Simulation summary

uncovered (110) face of molybdenum, N atom (bonded to H, C and N, and to Mo of the surface) of intact adsorbed benzotriazole, coverage 0.89 per nm² | PBEsol ΔSCF on r²SCAN+rVV10 geometries (remark: its lab check passed, but had no case like this) | nitrogen 1s electron binding energy below the Fermi level after calibration against a single experimental peak: 400.66 eV
amorphous In-Ga-Zn oxide (In:Ga:Zn = 2:2:1), O atom (bonded to 3 In and 1 Ga at 2.09 to 2.29 Å), defect-free, quenched sample 5 | r²SCAN (remark: such values missed their lab check; a learned potential made the glass) | ¹⁷O NMR quadrupolar coupling parameter C_Q: -2.13 MHz | EFG tensor asymmetry: 0.46